DFT results

[r2SCAN] monoclinic ZrO₂, complex of substitutional silicon on the zirconium site and substitutional tantalum on the zirconium site, q = +1 (remark: such values missed their lab check): initial-state O 1s core-level binding-energy shift relative to the perfect crystal (single atom 1.6 Å from the defect center, lower value of the 2 inequivalent sites at that distance) = -0.22 eV, initial-state chemical shift of the oxygen 1s binding energy, referenced to the perfect lattice, for the atom with the higher value of 2 distinct kinds lying 1.6 Å from the centre of the defect = -0.08 eV, ΔE_B(O 1s) w.r.t. perfect bulk (initial-state approx., 1 atom, 2.0 Å from defect center) = 0.58 eV, initial-state O 1s core-level binding-energy shift relative to the perfect crystal (single atom 2.4 Å from the defect center, lower value of the 2 inequivalent sites at that distance) = 0.32 eV, initial-state chemical shift of the oxygen 1s binding energy, referenced to the perfect lattice, for the atom with the higher value of 2 distinct kinds lying 2.4 Å from the centre of the defect = 0.69 eV, ΔE_B(O 1s) w.r.t. perfect bulk (initial-state approx., 1 atom, 2.7 Å from defect center) = 0.24 eV